{"formula": "the reaction N2H4* → 2 NH2* on Ru(0001) precovered with 0.6 cymene per nm²", "case": "1.59 nm² cell, cymene: p-cymene", "xc": "rev-vdW-DF2", "N-N distance in the transition state (breaking bond) [Å]": 1.86, "magnitude of the transition state's imaginary frequency (rigid slab) [cm-1]": 410, "net Bader charge on the adsorbate in the transition state [e]": -0.12, "zero-point correction to the forward barrier [eV]": -0.10}
{"formula": "Mo(CO)6 adsorbed on amorphous SiO2 with 4.1 Si-CH3 per nm²", "case": "coverage 0.69 per nm², intact", "xc": "HSE06-D3//r²SCAN+rVV10", "remark": "not checked against measurements; one small patch, and a learned potential made the glass", "adsorption energy (negative if bound) [eV]": -0.66}
{"formula": "gas-phase dissociative electron attachment e⁻ + InMe2(GeH3) → InMe(GeH3) + CH3⁻", "xc": "B2GP-PLYP-D3(BJ)//ωB97X-D3(BJ)", "remark": "not checked against measurements", "thermochemical threshold energy at 0 K [eV]": 2.63}
{"formula": "PtAg3", "sg": "Pm-3m", "xc": "RPBE", "remark": "not checked against measurements", "electron-phonon coupling constant λ": 0.129, "transport electron-phonon coupling constant λ_tr": 0.121, "logarithmic average phonon energy ω_log [meV]": 10.8}
{"formula": "rock-salt SrO", "case": "stress-free, space group Fm-3m, pseudocubic axes a ≤ b ≤ c", "xc": "PBEsol on r²SCAN+rVV10 geometries", "remark": "not checked against measurements", "mean Born effective charge of Sr along a [e]": 2.45, "mean Born effective charge of Sr along b [e]": 2.45, "mean Born effective charge of Sr along c [e]": 2.45, "mean Born effective charge of O along a [e]": -2.45, "mean Born effective charge of O along b [e]": -2.45, "mean Born effective charge of O along c [e]": -2.45}
{"formula": "gas-phase ligand exchange Rh(C2H4)2Cp + Al(CH3)3 → Rh(C2H4)2(CH3) + Al(CH3)2Cp", "xc": "ωB97M-V//ωB97X-D3(BJ)", "remark": "not checked against measurements", "reaction enthalpy at 298 K [kJ/mol]": 128.3, "Gibbs energy of reaction at 100 °C and 1 bar [kJ/mol]": 123.5, "Gibbs energy of reaction at 200 °C and 1 bar [kJ/mol]": 121.7, "Gibbs energy of reaction at 300 °C and 1 bar [kJ/mol]": 119.8, "Gibbs energy of reaction at 400 °C and 1 bar [kJ/mol]": 117.9}
{"formula": "ferroelectric orthorhombic hafnium oxide", "case": "strontium substituting for hafnium, lowest-energy structure taken separately for each charge", "xc": "r²SCAN", "remark": "not checked against measurements", "relaxation volume (charge -2, Fermi level at the valence band top) [Å³]": 14.9, "relaxation volume (charge -2, Fermi level at the conduction band bottom) [Å³]": 11.4, "slope of the formation energy with tensile biaxial strain in the (001) plane (charge -2, Fermi level at the valence band top) [meV/%]": -268, "slope of the formation energy with tensile strain under uniaxial stress along [100] (charge -2, Fermi level at the valence band top) [meV/%]": -38}
{"formula": "CH3N(CH3)CH2CHN(CH2)CH3* on Al/Co-terminated CoAl(110)", "xc": "rev-vdW-DF2", "net Bader charge on the adsorbate [e]": -0.93, "work function change on adsorption (one adsorbate per 0.91 nm²) [eV]": -1.54, "highest harmonic wavenumber of the adsorbate [cm-1]": 3020}
{"formula": "aqueous-phase reaction of HF plus H3PO4 with the low-k SiCOH model cluster Si(OSiH3)2(CH3)–OSiH3 that breaks the Si–O bond", "case": "1 M pre-complexed etchant, +3 explicit H2O, associative route", "xc": "PBE0-D3(BJ)/SMD//B3LYP-D4", "remark": "this method missed its lab check", "Gibbs energy of the reactant complex relative to the separated reactants (25 °C) [kJ/mol]": 28.1, "Gibbs energy of the first transition state relative to the separated reactants (Si-F forms and H transfer, 25 °C) [kJ/mol]": 81.2, "Gibbs energy of the first intermediate relative to the separated reactants (adduct, 25 °C) [kJ/mol]": 68.9, "Gibbs energy of the second intermediate relative to the separated reactants (adduct, 25 °C) [kJ/mol]": 56.3, "Gibbs energy of the third transition state relative to the separated reactants (Si-O breaks, 25 °C) [kJ/mol]": 58.6, "Gibbs energy of the product complex relative to the separated reactants (25 °C) [kJ/mol]": 22.5}
{"formula": "the gas-phase dissociative electron attachment e⁻ + HfH(NMe2) → Hf(NMe2) + H⁻", "xc": "ωB97M-V//ωB97X-D3(BJ)", "remark": "not checked against measurements; the spin-orbit correction may lower a closed shell slightly too much", "thermochemical threshold energy at 0 K [eV]": 2.14}
{"formula": "binding of neutral C4H6O5 to [WO2(OH)2(H2O)2] in water yielding [WO(C4H4O5)(OH)2] and 3 H2O", "case": "ligand, in any protonation state: L-malate", "xc": "PBE0-D3(BJ)/SMD//B3LYP-D4 with 12 explicit outer waters", "remark": "not checked against measurements, and ωB97M-V/SMD's mean absolute error on binding constants is 1.8 log units", "log10 of the equilibrium constant at 25 °C": 6.5}
{"formula": "clean RuAl(110)", "case": "Si atom (bonded to 2 H, and to 2 Ru of the surface) of intact adsorbed SiH2, adsorption density 1.00 nm⁻²", "xc": "PBEsol ΔSCF on r²SCAN+rVV10 geometries", "remark": "its lab check passed, but had no case like this; at best metastable, as a reacted form is lower", "core-level Si 2p3/2 binding energy (from the Fermi level, calibrated to one measured line) [eV]": 98.82}
{"formula": "gaseous MoCl4(NHMe)", "case": "name: tetrachloro(methylamido)molybdenum", "xc": "ωB97M-V//ωB97X-D3(BJ)", "remark": "not checked against measurements", "adiabatic ionization energy [eV]": 8.92}
{"formula": "MoNF* dissociation to MoN* and F* on the Mo/N termination of β-Mo2N(001)", "xc": "RPBE//rev-vdW-DF2", "remark": "this method puts whole depositions too far uphill", "reaction energy (each species adsorbed separately) [eV]": 0.84}
{"formula": "gaseous PCl2(NMe2)", "xc": "PBE0-D3(BJ)", "dipole moment [D]": 3.25, "HOMO energy [eV]": -7.46, "computed HOMO-LUMO gap [eV]": 6.64, "zero-point energy [kJ/mol]": 227.5, "standard entropy at 298 K [J/(mol K)]": 384, "harmonic wavenumber of the strongest infrared band [cm-1]": 461}
{"formula": "hydrogen interstitial (H_i) in low-density amorphous InGaZnO4, density 5.53 g/cc", "case": "q = +1, H attached to an O that binds In at 2.06 Å and 2.10 Å, with the second-nearest O 1.81 Å from H", "xc": "r²SCAN", "remark": "a learned potential made the glass; this method's wavenumbers just missed their lab check", "harmonic O-H stretch wavenumber [cm-1]": 3270, "O-H bond length [Å]": 0.988, "Bader charge of H [e]": 0.63}
{"formula": "IrAl", "sg": "Pm-3m", "case": "Si_Ir at the (110) APB, fault vector 1/2[1-11], slid laterally off the ideal configuration", "xc": "RPBE on r²SCAN geometries", "remark": "not checked against measurements", "segregation energy (on the site nearest the fault plane, negative if bound) [eV]": -1.083}
{"formula": "diamond cubic Si", "sg": "Fd-3m", "case": "B on Si's site, charge -1, Td symmetry", "xc": "r²SCAN", "mean distance from B to 4 Si neighbours (for the defect's B, 64-site cell, one k-point) [Å]": 2.095, "net spin moment [μB]": 0}
{"formula": "hydroxylated tetragonal SrTiO3(001), SrO-ended, with 3.3 OH that bridge two Sr and 3.3 lattice OH per nm²", "case": "band of the bend of OH bonded to two Sr (mixed with the skeletal bend at OH bonded to two Sr and Ti; 5 modes per cell), 1.2 nm² per periodic cell", "xc": "r²SCAN+rVV10", "remark": "such values missed their lab check in r2SCAN+rVV10; the real surface's full reconstruction is left out", "harmonic wavenumber (intensity-weighted mean) [cm-1]": 469, "harmonic wavenumber with D in place of H [cm-1]": 358}
{"formula": "tetragonal P42/nmc Hf0.5Zr0.5O2 (100) film sandwiched between Mo(110) electrodes under short-circuit conditions", "case": "8 cation planes thick, ordered alloy, clamped to the polar phase's lattice, pseudocubic indices, fourfold axis in the plane along the polar phase's long axis, bcc Mo strained to fit the film, abrupt single-domain model", "xc": "PBEsol on r²SCAN+rVV10 geometries", "remark": "not checked against measurements", "out-of-plane electric field in the film (magnitude) [MV/cm]": 0.1}
{"formula": "the gas-phase dissociative electron attachment e⁻ + OsS → Os + S⁻", "xc": "ωB97M-V//ωB97X-D3(BJ)", "remark": "not checked against measurements; includes a large, rough spin-orbit shift", "thermochemical threshold energy at 0 K [eV]": 1.74}
{"formula": "gas-phase dissociation AlCl2(NEt2) → AlCl(NEt2) + Cl", "xc": "ωB97M-V//ωB97X-D3(BJ)", "remark": "not checked against measurements", "bond dissociation energy at 0 K [eV]": 5.21}
{"formula": "O at the Σ3 (111)[1-10] symmetric tilt grain boundary in bcc Mo", "case": "1.45 solute atoms per nm²", "xc": "r²SCAN", "remark": "this method missed its lab check", "segregation energy from its most stable site in bulk Mo (negative if bound) (most stable site) [eV]": -2.67}
{"formula": "AlF adsorbed on Al-terminated Al3Ti(110)", "xc": "optB88-vdW//rev-vdW-DF2", "remark": "the same calculation in rev-vdW-DF2 missed its lab check on binding energies", "harmonic free energy of adsorption at 10 Pa (200 °C) [eV]": -0.64, "harmonic free energy of adsorption at 10 Pa (300 °C) [eV]": -0.41, "harmonic free energy of adsorption at 10 Pa (400 °C) [eV]": -0.19}
{"formula": "amorphous In2O3", "case": "O atom (bonded to 4 In; 3.30 Å from the defect) at interstitial H (charge +1; as a hydroxyl; nearest metals In at 2.6 Å, In at 2.7 Å, In at 2.8 Å, In at 2.9 Å and In at 3.1 Å)", "xc": "r²SCAN", "remark": "such values missed their lab check; a learned potential made the glass", "quadrupole coupling C_Q of ¹⁷O [MHz]": -2.00, "field-gradient asymmetry η": 0.63}
{"formula": "gas-phase reaction ZnH(SH) → Zn + H2S", "xc": "r²SCAN-D4//PBE0-D3(BJ)", "remark": "not checked against measurements", "reaction enthalpy at 298 K [kJ/mol]": 93.5}
{"formula": "Cu at the coincidence interface of Ir(111) with O-terminated α-quartz SiO2(0001)", "case": "one solute atom per 0.83 nm², matched at 13:4 surface cells, rotated by 13.9°, SiO2 strained by -0.4% and -0.4%", "xc": "r²SCAN", "remark": "not checked against measurements; an idealized interface, with no sites tried inside the SiO2; the partner has distorted; the fracture surfaces are metastable; the bare oxygen-rich face may have a lower form", "free-surface segregation energy from a substitutional site in bulk Ir (negative if bound) (solute on the Ir fracture surface) [eV]": -0.40}
{"formula": "AlN(10-10) fully covered with Al–NH2 and N–H groups (one adsorbate per top-layer Al or N)", "case": "band of the Al-N stretch of NH bonded to Al and Hf (mixed with the motion of the slab's own bonds; one mode per cell) at the reacting site after the step N-H* + Hf(NEtMe)4 → N-Hf(NEtMe)3* + HNEtMe, 0.9 nm² per periodic cell", "xc": "rev-vdW-DF2", "remark": "the product may have lower forms", "harmonic wavenumber [cm-1]": 783}
{"formula": "aqueous cleavage of the Si-O bond of SiF3-OSO2OH (a cluster model of SiO2 in sulfuric acid) by HF2⁻", "case": "extra explicit waters: 3, etchant: 1 M, mechanism: associative, path: alternative to the lowest found", "xc": "ωB97M-V/C-PCM//B3LYP-D4", "remark": "this method missed its lab check; rough, as a constrained structure stands in for a saddle", "Gibbs energy barrier at 25 °C (largest rise from the reactants or any minimum reached first) [kJ/mol]": 27.4}
{"formula": "Br⁻ + AsClBr dissociation channel of isolated AsClBr2⁻", "xc": "ωB97M-V//ωB97X-D3(BJ)", "remark": "not checked against measurements", "dissociation energy at 0 K [eV]": 1.21}
{"formula": "As2Se3 (arsenic triselenide)", "sg": "C2/m", "case": "magnesium interstitial, Δμi = 0 for all elements, relative to the elemental phases", "xc": "HSE", "remark": "a lower state may be missing; not checked against measurements", "formation energy with Fermi level in mid gap [eV]": -1.53, "most stable charge with Fermi level in mid gap [e]": 2, "formation energy with Fermi level at valence band top (charge +2) [eV]": -2.56, "formation energy with Fermi level at valence band top (charge 0) [eV]": -0.66}
{"formula": "the transition state of the gas-phase reaction Al(CH3CH(CH3)O)(CH3)2 + cyclo[NHSiH2NHSiH2] → Al(cyclo[NSiH2NHSiH2])(CH3)2 + CH3CH(CH3)OH", "case": "singlet path; second reactant: a molecular model of a silazane ring of two Si; surface modeled: silicon nitride", "xc": "ωB97X-D3(BJ)", "magnitude of the imaginary frequency [cm-1]": 1212, "total Hirshfeld charge on the first reactant's atoms [e]": -0.02}